Simulation summary

r²SCAN predicts that Ge4SiC5 in Cm has a density of electronic states g(E) within roughly 0.2 eV on either side of the Fermi level of 0.102 states/eV per atom.
HSE gives orthorhombic Ag2PdSe in Cmcm (-2.25% equibiaxial strain in (001)) a density of electronic states g(E) within roughly 0.2 eV on either side of the Fermi level of 0.086 states/eV per atom.
GGA-PBEsol gives Sn in Pm-3m a density of electronic states g(E) within roughly 0.2 eV on either side of the Fermi level of 0.566 states/eV per atom and a ⟨v_F⟩ of 13.45 10⁵ m/s.
HSEsol predicts that orthorhombic CoMo5Ti2 in Pmmm (ε_[100] = +3%, uniaxial) has a density of electronic states g(E) within roughly 0.2 eV on either side of the Fermi level of 0.558 states/eV per atom, a spin polarization P close to the Fermi level of 20.06 % and a maximum local spin moment of 1.807 μ_B.
GGA-PBEsol gives tetragonal AlPtAgTi in I-4m2 (same cell size and shape as TiCoPtAl) a density of electronic states g(E) within roughly 0.2 eV on either side of the Fermi level of 0.401 states/eV per atom and a ⟨v_F⟩ of 2.383 10⁵ m/s.
GGA-PBEsol gives Zr6FeGaSn in P-6 a density of electronic states g(E) within roughly 0.2 eV on either side of the Fermi level of 1.115 states/eV per atom.
SCAN predicts that cubic Zr3MgN in Pm-3m has a density of electronic states g(E) within roughly 0.2 eV on either side of the Fermi level of 0.477 states/eV per atom.
TPSS predicts that tetragonal Pd6TiSc in P4/mmm (+2% biaxial strain in (001), no Poisson relaxation) (remark: doubtful) has a density of electronic states g(E) within roughly 0.2 eV on either side of the Fermi level of 0.513 states/eV per atom.